Within PBEsol ΔSCF on HSE06 geometries, a Zr atom (bonded to 2 F at 2.04 to 2.15 Å and 5 O at 2.04 to 2.16 Å; bonded to the added F; 1.6 Å into the orthorhombic Hf0.5Zr0.5O2 from the interface) at an O vacancy with added 2 F (charge 0; 0.7 Å into the orthorhombic Hf0.5Zr0.5O2 from the interface) in a stack of orthorhombic Hf0.5Zr0.5O2(100) slab supported on non-crystalline SiO2 (remark: atoms' shifts narrowly missed their lab check; one small model of the interface; the alloy is an ordered stand-in) is found to have a change in the same atom's Zr 3d binding energy on introducing the defect of 0.53 eV, an initial-state term of ΔE_B(Zr 3d) relative to the same atom in the defect-free model of 0.44 eV and a final-state term of ΔE_B(Zr 3d) relative to the same atom in the defect-free model of 0.09 eV.

The reaction B-N + CH3OH → B-OCH3 + H-N of one molecule with one B-N bond in a-SiBCN containing 8 at.% H (Si28B24N54C8H10 cell) (reaction at the bond whose TS lies lowest of those examined) was studied in rev-vdW-DF2 on r²SCAN+rVV10 geometries (remark: barely checked against measurements; the glass is a bond-switching model; this glass's gap and easiest reactions may be those of defects; probably about 0.2 eV too low, to judge by coupled cluster on molecules; the molecule may have easier ways to react; the attacked bond doesn't fully break), where its activation energy relative to the molecule's lowest-energy state next to the bond equals -0.01 eV.

The Ge_Al-Zr_Al associate in alpha-alumina (charge -1, spin 1/2, about C3 symmetry, nucleus: Zr with 6 O at 2.01 to 2.18 Å, part of the defect, 2.68 Å from the atom with the most spin) was studied in DD-PBE0 on HSE06 geometries (remark: the isotropic part lacks core polarization), where its ⁹¹Zr anisotropic hyperfine coupling constant b (A∥ = a + 2b) equals -7.40 MHz.

Within HSE, the Al_Si-Ti_Hf associate in zircon-type hafnium silicate (charge +2, spin 3/2, about C1 symmetry, nucleus: O with 1 Al at 1.81 Å and 2 Hf at 2.20 to 2.37 Å, with the most spin) is found to have a l = 1 component of the spin population in the atom's PAW sphere of 0.676 electrons.

tetragonal (P42/nmc) HfO2:Gd with Gd at a cation-site fraction of 12.5% and compensating V_O at an O-site fraction of 3.12% (epitaxially strained to the (001) plane of the polar phase at -2% biaxial strain, in its own lowest-energy orientation, single Hf28Gd4O62 SQS) was studied in HSE06 on r²SCAN+rVV10 geometries (remark: not checked against measurements; the tetragonal cell is distorted, and is tetragonal only on average; 4f levels left out), where its shift of the highest occupied level from its position in the polar Pca2_1 film, using anion alignment equals 0.03 eV and its conduction-band offset relative to the polar Pca21 film (anion-aligned) equals 0.52 eV.

The C_Si-Cl_i associate in silicon-I (M_tot = 1 μ_B at q = 0, M_tot = 0 μ_B at q = -1, metastable state at q = -1) was studied in HISS (remark: one charge would lose its carrier to a band), where its generalised configuration coordinate offset ΔQ between the 0 and -1 charge states equals 1.28 amu^½ Å and its largest single-atom relaxation between charge states 0 and -1 equals 0.19 angstrom.

Within LAK ΔSCF on r²SCAN geometries, a Zn atom (neighbours O at 1.96, 2.00 and 2.14 Å; H at 1.63 Å; nearest metal Ga at 2.86 Å; 1.63 Å from the defect) at an O vacancy holding one H (charge +1; as H on metal; the missing O was bonded to 2 Ga and 2 Zn; nearest metals Zn at 1.9 Å, Ga at 1.9 Å, Zn at 2.4 Å, Ga at 2.4 Å and Zn at 3.4 Å) in amorphous Ga-Zn oxide (Ga:Zn = 2:1) (remark: not checked against measurements; a learned potential made the glass; without the cell's charged background, about 0.2 eV higher per unit of positive charge) is found to have a ΔE_B(Zn 2p) with respect to the pristine-film Zn average of 0.57 eV.

The reaction In-O + NH3 → In-NH2 + H-O of one molecule with one In-O bond in vitreous InGaZnO4 (at one 2.27 Å bond picked for a low product, with the attacked In bonded to 5 O, and the leaving O to 1 Ga, 2 Zn and 1 In at angles of 90°, 95° and 118° to the bond, in the product) was studied in r²SCAN+rVV10 (remark: a learned potential made the glass; other bonds change too; the attacked bond doesn't fully break), where its distance between the attacked In and the leaving O equals 2.39 angstrom, its In···N separation of the attacked centre and the guest molecule's N equals 2.27 angstrom, its distance of the transferred hydrogen atom from the molecule's nitrogen atom equals 4.20 angstrom and its O(leaving)–H(transferred) distance equals 1.02 angstrom.

An O atom (neighbours In at 2.11 Å (which has 6 O), In at 2.11 Å (5 O), In at 2.20 Å (6 O)) in amorphous In-Zn oxide (In:Zn = 2:1) (defect-free, quenched sample 4, 1 eV broadening, energy scale calibrated to ZnO's measured peak) was studied in LAK with a full core hole on r²SCAN geometries (remark: such values missed their lab check; a learned potential made the glass), where its O K-edge onset energy (σ = 0.25 Mb) equals 531.56 eV, its centre of gravity of the oxygen K-edge X-ray absorption spectrum over 528–548 eV equals 538.08 eV, its oxygen K-edge absorption peak energy (1st of 2 peaks) equals 533.4 eV and its position of the 2nd of 2 oxygen K-edge absorption peaks equals 537.1 eV.

An ordered monolayer of the carboxylic acid C5H10O2 (R-COOH → RCOO* + ½ H2, R = butyl) on clean rhenium (0001) surface (coverage 5.08 molecules nm⁻², 1 per surface cell) was studied in optB88-vdW on rev-vdW-DF2 geometries (remark: not checked against measurements), where its grafting energy per molecule from the vapour onto the ungrafted surface (favourable when negative) equals -1.95 eV.

An O atom (bonded to 3 In; 3.22 Å from the defect) at interstitial H (charge -1; as a hydroxyl; nearest metals In at 2.6 Å, In at 2.7 Å, In at 2.7 Å, In at 2.8 Å and In at 2.9 Å) in amorphous-phase In2O3 was studied in r²SCAN (remark: such values missed their lab check; a learned potential made the glass; it may ionize in a larger cell; metals trap two of the electrons, and in HSE06 such forms are almost never as stable as charge +1; includes a lasting rearrangement of the glass), where its C_Q(¹⁷O) equals 3.46 MHz and its EFG asymmetry parameter η equals 0.45.

Within r²SCAN+rVV10 with HSE06 band edges, C_i in stibnite antimony trisulfide (remark: a lower state may be missing; a further charge may be stable) is found to have a highest stable charge q of 4 e and a q_min (lowest stable charge state) of -2 e.

A Zn atom (neighbours O at 1.93, 1.98 and 2.00 Å; H at 1.62 Å; nearest metal Zn at 2.72 Å; 1.62 Å from the defect) at an O vacancy holding one H (charge -1; as H on metal; the missing O was bonded to 1 Ga and 3 Zn; nearest metals Zn at 1.9 Å, Zn at 2.0 Å, Ga at 2.1 Å, Zn at 2.7 Å and Ga at 2.8 Å) in amorphous In-Ga-Zn oxide (In:Ga:Zn = 1:3:6) was studied in LAK ΔSCF on r²SCAN geometries (remark: not checked against measurements; a learned potential made the glass; metals trap two of the electrons, and in HSE06 such forms are almost never as stable as charge +1; without the cell's charged background, about 0.2 eV higher per unit of positive charge), where its ΔE_B(Zn 2p) with respect to the pristine-film Zn average equals 0.07 eV.

Within HSE06 on r²SCAN geometries, an O atom (of a hydroxyl; neighbours In at 2.26 Å (which has 6 O), In at 2.38 Å (6 O), In at 2.46 Å (6 O); H at 0.970 Å; 0.97 Å from the defect) at interstitial H (charge -1; as a hydroxyl; nearest metals In at 2.5 Å, In at 2.5 Å, In at 2.6 Å, In at 2.9 Å and In at 2.9 Å) in amorphous oxide of In and Zn in the atomic ratio 5:1 (remark: such values missed their lab check; a learned potential made the glass; the structure isn't a minimum in HSE06; it may ionize in a larger cell; metals trap two of the electrons, and in HSE06 such forms are almost never as stable as charge +1; includes a lasting rearrangement of the glass) is found to have a C_Q(¹⁷O) of -5.36 MHz and an EFG asymmetry parameter η of 0.36.

An O atom (bonded to 3 In and 1 Ga; 2.89 Å from the defect) at interstitial H (charge -1; as a hydroxyl; nearest metals Ga at 2.2 Å, Zn at 2.3 Å, In at 2.4 Å, In at 3.0 Å and In at 3.0 Å) in amorphous multicomponent oxide with In, Ga and Zn cations in a mole ratio of 2:1:1 was studied in LAK on r²SCAN geometries (remark: such values missed their lab check; a learned potential made the glass; it may ionize in a larger cell; metals trap two of the electrons, and in HSE06 such forms are almost never as stable as charge +1), where its C_Q(¹⁷O) equals -1.91 MHz.

Within PBEsol on HSE06 geometries, a Tc atom occupying a Zn lattice site in wurtzite zinc oxide (charge +1, spin 2, about Cs symmetry, nucleus: Zn with 4 O at 1.95 to 1.96 Å, 3.41 Å from the atom with the most spin, mean of 2 alike) is found to have a ⁶⁷Zn quadrupolar coupling constant C_Q of 7.37 MHz and a N↑ − N↓ in the atom's Voronoi cell of 0.017 electrons.